Simulation summary

the reaction PH2* → PH* + H* on Si-terminated PtSi(011) (axes b < a < c) was studied in rev-vdW-DF2 (remark: the barrier may be too low, as DFT didn't follow the whole path), where its P–H distance in the transition state, breaking bond equals 2.15 Å, its imaginary frequency of the transition state (magnitude, rigid slab) equals 260 1/cm, its net charge on the adsorbate at the saddle point (Bader partitioning) equals -0.37 e and its ZPE correction to the forward barrier equals -0.06 eV.

P42/nmc tetragonal Hf₀.₅Zr₀.₅O₂, La on 6.25% of cation sites, compensating O vacancies on 1.56% of O sites (zero pressure, one Hf₁₅Zr₁₅La₂O₆₃ SQS) was studied in r2SCAN+rVV10 (remark: the tetragonal cell is distorted, and is tetragonal only on average), where its mean q_B(La) equals 2.15 e, its mean q_B(Hf) equals 2.73 e, its mean q_B(Zr) equals 2.69 e and its mean q_B(O) equals -1.36 e.